Simulation summary

PBE0-D3(BJ)//ωB97X-D3(BJ) run on gas-phase reaction e + As(CF3)2 → As(CF3)⁺ + CF3⁻ + e (ion-pair formation, rearranged cation) (remark: not checked against measurements) finished: thermodynamic threshold (T = 0 K) = 9.51 eV
PBE0-D3(BJ)//ωB97X-D3(BJ) run on gas-phase dissociative ionization e⁻ + Mo(iPr)F5 → MoF5⁺ + iPr + 2 e⁻ (remark: not checked against measurements) finished: thermodynamic threshold (T = 0 K) = 11.06 eV
PBE0-D3(BJ)//ωB97X-D3(BJ) run on the gas-phase dissociative electron attachment e⁻ + WF5(NEt2) → WF4(NEt2) + F⁻ (remark: not checked against measurements) finished: thermodynamic threshold (T = 0 K) = 1.18 eV
r2SCAN-D4//ωB97X-D3(BJ) run on the gas-phase dissociative electron attachment e⁻ + Rh(NH2)2 → Rh(NH2)⁻ + NH2 (remark: not checked against measurements) finished: thermodynamic threshold (T = 0 K) = 2.04 eV